| Compound | Space group | Case | Theory | Result |
|---|---|---|---|---|
| Nb6HfBaK3Rb3O21 | P1, triclinic | - | r2SCAN | ε_inf 4.83; lowest zone-center optical phonon frequency 104 1/cm; ω_max(Γ) with LO–TO splitting 853 1/cm; average frequency of the IR-active modes 201 1/cm |
| Cs2SnTe4 | Pnma | temperature: 300 | Boltzmann equation in PET-MAD, on a structure that the potential relaxed and DFT didn't | relative coherence contribution to the lattice thermal conductivity at room temperature (BTE, machine-learned potential) 30.00 %; relative weight of the four-phonon channel in the scattering of phonons that carry heat, from MLIP-based Boltzmann transport at room temperature 14.0 %; thermal-conductivity-weighted median phonon mean free path at room temperature from the BTE with a machine-learning interatomic potential 6.6 nm; κL along a at room temperature (MLIP, BTE) 0.23 W/m-K; lattice thermal conductivity along the b axis at room temperature from the Boltzmann transport equation with a machine-learning potential 0.40 W/m-K; c-axis phonon thermal conductivity κph at room temperature (Boltzmann transport equation, MLFF) 0.25 W/m-K |